crystal & system & method & remark & 0 K thermochemical threshold energy [eV] \\
\hline
gas-phase CF$_3$⁺ formation via e⁻ + SiH$_3$(CF$_3$) → SiH$_3$ + CF$_3$⁺ + 2e⁻ & - & ωB97M-V//ωB97X-D3(BJ) & not checked against measurements & 12.63 \\
the gas-phase dissociative electron attachment e⁻ + HfCp2Br2 → HfCpBr2⁻ + Cp & - & B2GP-PLYP-D3(BJ)//ωB97X-D3(BJ) & not checked against measurements; a ground state's spin is unsure & 3.35 \\
dissociative attachment of a free electron to an isolated NbS molecule producing Nb and S⁻ & - & PBE0-D3(BJ)//ωB97X-D3(BJ) & not checked against measurements & 3.20 \\
the gas-phase ion-pair formation e⁻ + AlMe(CF3) → AlMe⁺ + CF3⁻ + e⁻ & - & PBE0-D3(BJ)//ωB97X-D3(BJ) & not checked against measurements & 8.02 \\
the gas-phase dissociative ionization e⁻ + WO2(OMe) → WO(OMe)⁺ + O + 2 e⁻ & - & ωB97M-V//ωB97X-D3(BJ) & not checked against measurements; a ground state's spin is unsure & 14.88 \\
gas-phase DI channel e⁻ + RuF3(OH) → 2e⁻ + RuF2(OH)⁺ + F & - & ωB97M-V//ωB97X-D3(BJ) & not checked against measurements; a ground state's spin is unsure & 13.11 \\
gas-phase dissociative electron attachment e⁻ + ZrF4(PMe3) → ZrF3(PMe3) + F⁻ & - & B2GP-PLYP-D3(BJ)//ωB97X-D3(BJ) & not checked against measurements & 3.34 \\
gas-phase ion-pair formation e⁻ + PGMEA → CH3OCH2C(CH3)OC(O)CH3⁺ + H⁻ + e⁻ & parent molecule: 1-methoxy-2-propyl acetate & ωB97M-V//ωB97X-D3(BJ) & not checked against measurements & 9.51 \\